Calculated properties

diamond cubic Si, C$_{Si}$-N$_{i}$, charge 0, spin 1/2, about C1 symmetry, nucleus: Si with 4 Si at 2.36 to 2.44 Å, 5.74 Å from the atom with the most spin; DD-PBE0 on HSE06 geometries; net spin on the atom (in its Voronoi cell) 0.044 electrons
monoclinic O$_2$Zr, Vac$_{O}$-H$_{i}$, charge -2, spin 1/2, on the O site with 4 Zr at a mean 2.21 Å, about C1 symmetry, nucleus: O with 3 Zr at 2.05 to 2.15 Å, 5.19 Å from the atom with the most spin; r²SCAN on HSE06 geometries; quadrupole coupling eQVzz/h of ¹⁷O -0.83 MHz; net spin on the atom (in its Voronoi cell) 0.009 electrons
alpha-Al$_2$O$_3$, C$_{Al}$-C$_{Al}$, charge +2, Ci symmetry, local vibrational mode: the 2nd highest of 6, shared by the defect's C and C; r2SCAN meta-GGA; share of the mode's kinetic energy (on one of the defect's two C) 0.37; share of the mode's kinetic energy (on the other of the defect's two C) 0.36; share of the mode's kinetic energy (on an O 1.27 Å from the defect's C, the higher in share of 2 such) 0.11; share of the mode's kinetic energy (on an O 1.27 Å from the defect's C, the lower in share of 2 such) 0.11; angle of the motion from the c axis (for one of the defect's two C) 87 degrees
Ir (Fm-3m), free-standing 0.63 nm diameter [110] nanowire, 6 atoms per repeat; PBEsol on rescaled r²SCAN geometries (remark: not checked against measurements; the relaxation wasn't fully converged); excess energy over the bulk crystal (0 K) 1.834 eV/atom; excess energy per nominal surface area (0 K) 3.29 J/m²
InGaZnO4 (P2/m), Fe on Ga's site, Ga and Zn ordered in rows, charge +1, spin 2, about Cs symmetry, nucleus: Ga with 4 O at 1.87 to 1.91 Å, 3.1 Å from the atom with the most spin; PBEsol on HSE06 geometries (remark: the isotropic part lacks core polarization); isotropic ⁶⁹Ga hyperfine coupling a 9.06 MHz; axial ⁶⁹Ga hyperfine coupling b (A∥ = a + 2b) 1.02 MHz
β-Si3N4(0001) with 6.0 NH2 and 6.0 NH per nm², surface N atom (bonded to H and Si, and to Zr of the adsorbate; donating an H bond to N; level with the adsorbate-free surface's top heavy atom) beside the adsorbed product of the step N-Zr(C5H5)(NMe2)2* + NH3 → N-Zr(C5H5)(NH2)(NMe2)* + HNMe2 (earlier: ZrCp(NMe2)3 binds at N-H and loses NMe2 as HNMe2), coverage 0.67 per nm²; HSE06 ΔSCF on r²SCAN+rVV10 geometries (remark: its lab check passed, but had no case like this; the product may have lower forms); core-level N 1s binding energy (from the vacuum level of the adsorbate-free surface, calibrated to one measured line) 400.30 eV; core-level N 1s binding-energy shift (relative to the substrate's own line) -0.14 eV
α-cristobalite SiO2(101) with 4.9 single silanols per nm², O atom (in a molecule with no bond to the surface; bonded to H and C; accepting an H bond from O, donating an H bond to O) of intact adsorbed acetylacetone (enol), coverage 0.61 per nm²; r²SCAN ΔSCF on r²SCAN+rVV10 geometries (remark: not checked against measurements); core-level O 1s binding-energy shift (relative to O bonded to H and C in gaseous Hacac) 0.54 eV; initial-state part of the O 1s shift (relative to O bonded to H and C in gaseous Hacac) 1.25 eV; final-state (screening) part of the O 1s shift (relative to O bonded to H and C in gaseous Hacac) -0.71 eV
wurtzite ZnO doped with Sc (4.17% of cation sites), charge-compensated by cation vacancies (2.08% of cation sites), stress-free, one quasi-random Zn45Sc2O48 cell, single domain; r²SCAN+rVV10 (remark: functionals disagree widely); clamped-ion piezoelectric constant e33 -0.64 C/m²; internal-strain part of the piezoelectric constant e33 2.68 C/m²
orthorhombic Al$_2$Ti intermetallic (Cmmm), Ti$_{Al}$ defect, the 2d Al site, with the a axis shorter than b; RPBE (remark: it's magnetic in only some functionals); local magnetic moment of the Ti defect atom along the cell's 0.00 μB
a-GaZnO (Ga:Zn = 1:5), O atom (neighbours Ga at 1.88 Å (which has 4 O), Ga at 1.89 Å (4 O), Zn at 2.06 Å (3 O), Zn at 2.31 Å (4 O); 3.66 Å from the defect) at an O vacancy holding one H (charge 0; as H on metal; the missing O was bonded to 1 Ga and 3 Zn; nearest metals Ga at 1.6 Å, Zn at 2.0 Å, Zn at 2.1 Å, Zn at 2.8 Å and Ga at 3.2 Å); HSE06 on r²SCAN geometries (remark: not checked against measurements; a learned potential made the glass; this form is never the stable one in HSE06); isotropic ¹⁷O hyperfine coupling -45.7 MHz; principal ¹⁷O hyperfine value (smallest in size) -40.0 MHz; principal ¹⁷O hyperfine value (middle in size) -40.2 MHz; principal ¹⁷O hyperfine value (largest in size) -56.9 MHz
cerium-doped HfO$_2$ in the polar Pca2_1 phase, Ce on 6.25% of cation sites, clamped to the polar phase's (001) plane at 0% biaxial strain, in its own lowest orientation, one quasi-random Hf30Ce2O64 cell; r²SCAN+rVV10; mean Bader charge of Ce 2.41 e; mean Bader charge of Hf 2.73 e; mean Bader charge of O -1.36 e
aqueous conversion of [Bi(H2O)8]³⁺ (square antiprismatic, singlet) to [Bi(H2O)7]³⁺ (capped trigonal prismatic, singlet), balanced by liquid water; PBE0-D3(BJ)/SMD//B3LYP-D4 with no outer waters (remark: not checked against measurements); standard Gibbs energy change at 25 °C 12.4 kJ/mol
Pb adatom on suspended graphene containing a divacancy (DV); r²SCAN+rVV10 (remark: this method missed its lab check; the highest hop lies on one face, not in the crossing); energy relative to the free atom (at the transition state for passing through) -1.63 eV; energy relative to bulk Pb (at the transition state for passing through) 1.47 eV; energy relative to an adatom on the pristine sheet (at the transition state for passing through) -1.16 eV
surface reaction CH$_3$CHCH$_2$* → CH$_3$CCH$_2$* + H* on the Al-terminated γ-TiAl(110) surface; RPBE//rev-vdW-DF2 (remark: not checked against measurements); reaction energy (each species adsorbed separately) 0.21 eV
cubic NiAl intermetallic (Pm$\bar{3}$m), tin diffusion by exchange with a vacancy, on Al's site, paired with a vacancy of Al, rich limits set by the pure elements or spontaneous vacancies, ignoring other compounds; optB86b-vdW on r²SCAN geometries (remark: the same calculation in r2SCAN missed its lab check; an upper bound; diffusion in real samples may be far faster); activation energy of diffusion with equilibrium vacancies (Ni-rich) 2.34 eV; activation energy of diffusion with equilibrium vacancies (Al-rich) 3.41 eV
hexagonal LiPd intermetallic (P$\bar{6}$m2); r²SCAN + SOC + Boltzmann transport (remark: the same calculation in r2SCAN missed its lab check); phonon-limited resistivity at 673 K (along a) 5.51 μΩ cm; phonon-limited resistivity at 673 K (along c) 23.3 μΩ cm; phonon-limited resistivity at 673 K (averaged over directions) 7.39 μΩ cm
the reaction Ti(N(CH3)2)CpN* → TiCpN* + N(CH3)2* on N/Ti-terminated TiN(100); harmonic transition-state theory on optB88-vdW//rev-vdW-DF2 (remark: the same calculation in rev-vdW-DF2 missed its lab check on barriers); log10 of the forward rate constant in s⁻¹ (200 °C) -4.5; log10 of the forward rate constant in s⁻¹ (300 °C) -1.4; log10 of the forward rate constant in s⁻¹ (400 °C) 0.8; log10 of the backward rate constant in s⁻¹ (300 °C, per site at unit coverages) 8.3
Ta–N bond scission by HF(aq) in the TaO(OH)$_2$-NHTaO(OH)$_2$ cluster model of an oxidized Ta nitride surface, 3 further explicit waters, etchant at 1 mol/L, a path on which the metal first binds the new group; ωB97M-V/SMD//B3LYP-D4 (remark: this method missed its lab check; B3LYP-D4 and ωB97M-V disagree, so the saddle may be misplaced; a lower path may exist; the metal has fewer neighbors than in many solids, so may react far more easily than its film; the metal may hold too few waters; ωB97M-V's barriers on metals are below measured ones; forms with a further bridge, which can be much lower, were left out); gas-phase electronic part of the Gibbs energy barrier at 25 °C 171.9 kJ/mol; continuum solvation part of the Gibbs energy barrier at 25 °C 3.2 kJ/mol; zero-point part of the Gibbs energy barrier at 25 °C -17.3 kJ/mol; thermal enthalpy part of the Gibbs energy barrier at 25 °C 6.5 kJ/mol; entropic (-TΔS) part of the Gibbs energy barrier at 25 °C -17.7 kJ/mol
the gas-phase reaction ReCp(CO)2(NMe3) → ReCp(CO)2 + NMe3; a collision-limit estimate on r²SCAN-D4//PBE0-D3(BJ) (remark: not checked against measurements); log10 of an upper bound on the high-pressure rate constant in s⁻¹ (200 °C) 0.4; log10 of an upper bound on the high-pressure rate constant in s⁻¹ (300 °C) 3.8; log10 of an upper bound on the high-pressure rate constant in s⁻¹ (400 °C) 6.1
N_O-H complex near the a-HfO$_2$/a-InGa$_3$Zn$_2$O$_8$ interface, 6.4 Å into the amorphous InGa3Zn2O8 from interface 1; HSE06 hybrid DFT (remark: one site in one model; the passivant doesn't stay bonded at the defect); net spin moment (charge state 0) 0.00 μB
In-Ga-Zn oxide (amorphous, 3:1:1 metal atomic ratio), Ga atom (bonded to 5 O; 2.38 Å from the defect) at an O vacancy (charge +2; the missing O was bonded to 4 In; nearest metals In at 2.4 Å, Ga at 2.4 Å, In at 2.6 Å, In at 2.7 Å and In at 2.7 Å); r2SCAN meta-GGA (remark: not checked against measurements; a learned potential made the glass; the structure isn't a minimum in HSE06; without the cell's charged background, about 0.2 eV higher per unit of positive charge; with the core hole its sign may differ); initial-state Ga 1s binding-energy shift (relative to its element's mean in the defect-free film) 0.25 eV; initial-state Ga 1s binding-energy shift (relative to the same atom without the defect) 0.16 eV
bare, unpassivated (110) RuAl, F atom (bonded to Al and Ru of the surface) of reacted WF6 (split into F4W (on Al and Ru) and 2 × F (on Al and Ru)), coverage 1.00 per nm²; r²SCAN+rVV10 (remark: other products may be lower); bond length F-Al (to the surface) 1.77 Å; bond length F-Ru (to the surface) 2.20 Å; height above the adsorbate-free surface's top heavy atom 1.5 Å
cubic Cu (Fm$\bar{3}$m), H$_{i}$ defect; r2SCAN meta-GGA; relaxation volume (216-site supercell) 2.8 Å³; distance from the defect atom to the nearest Cu atom 1.83 Å; Bader charge of the H defect atom -0.28 e
amorphous In-Ga-Zn oxide (In:Ga:Zn = 1:1:4), Zn atom (neighbours O at 1.94, 1.95 and 2.06 Å; nearest metal Zn at 2.71 Å; 1.71 Å from the defect) at an O vacancy (charge +1; the missing O was bonded to 1 In and 2 Zn; nearest metals Zn at 1.6 Å, Zn at 1.7 Å, Zn at 2.7 Å, In at 3.0 Å and In at 3.1 Å); r2SCAN meta-GGA (remark: a learned potential made the glass; it may ionize in a larger cell; this form is never the stable one in HSE06); net s spin on the atom (in its PAW sphere) 0.050 electrons; net p spin on the atom (in its PAW sphere) 0.046 electrons; net d spin on the atom (in its PAW sphere) 0.014 electrons